Ru at the coincidence interface of Rh(111) with two sheets of graphene, one solute atom per 0.81 nm², matched at 13:16 surface cells, rotated by 13.9°, graphene strained by -1.6% and -1.6% by r2SCAN+rVV10 (remark: not checked against measurements; an idealized interface, with no sites tried inside the graphene; the host has moments that may be an artifact) → surface segregation energy E_seg^surf relative to substitution in bulk Rh, solute on the Rh fracture surface (negative if bound) -0.11 eV